When an O atom (bonded to 2 In and 1 Ga; 3.87 Å from the defect) at interstitial H (charge +1; as a hydroxyl; nearest metals Ga at 2.5 Å, Ga at 2.6 Å, In at 2.6 Å, Ga at 2.9 Å and Zn at 3.1 Å) in glassy InGaZnO$_{4}$ is calculated with DFT-r2SCAN (remark: such values missed their lab check; a learned potential made the glass), the quadrupole coupling C_Q of ¹⁷O is 5.86 MHz and the field-gradient asymmetry η is 0.30.